First-principles data

MPB, on r2SCAN with the gap of HSE06 gives Ba5Nb4O15 (P-3m1) a smallest centre-to-centre separation of a waveguide pair at λ = 450 nm of 657 nm.
MPB, on r2SCAN with the gap of HSE06 predicts that orthorhombic Be$_{4}$AlPSe$_{4}$ (Cmc2$_{1}$, #36) has a smallest centre-to-centre separation of a waveguide pair at λ = 450 nm of 499 nm.
MPB, on r2SCAN with the gap of HSE06 predicts that orthorhombic Be$_{3}$AlPSe$_{3}$ (Pmc2$_{1}$, #26) has a smallest centre-to-centre separation of a waveguide pair at λ = 450 nm of 486 nm.
MPB, on r2SCAN with the gap of HSE06 gives PbBi2MgTi2O9 (P3c1) a smallest centre-to-centre separation of a waveguide pair at λ = 450 nm of 506 nm.